DFT results

trigonal AsBrHg2 (P3m1)
functional: GGA-PBE
density: 6.771 g/cm³
average nearest-neighbor distance: 2.695 angstrom
a-axis lattice constant: 4.562 angstrom
cell length c: 7.565 angstrom
average distance from the Br site to its 4 nearest neighbors: 3.097 angstrom

tetragonal calcium zinc fluoride (CaZnF4) (P4/mmm)
functional: GGA-PBE
density: 4.042 g/cm³
average nearest-neighbor distance: 2.268 angstrom
a-axis lattice constant: 3.739 angstrom
cell length c: 5.332 angstrom
average distance from the Zn site to its 8 nearest neighbors: 2.254 angstrom